Compound; Symmetry; Functional; Result
V7AlN2 (vanadium aluminum nitride); Fm-3m, No. 225; BEEF-vdW; bulk modulus 215 GPa
Cd2SnS3 (cadmium tin sulfide); Immm, No. 71; r2SCAN; "mass per unit volume 5.609 g/cc; avg. NN distance r_NN 2.727 Å; a-axis length 3.927 Å; b 5.652 Å; lattice constant c 11.73 Å; mean bond length between the Cd site and its 6 nearest neighbours 2.763 Å"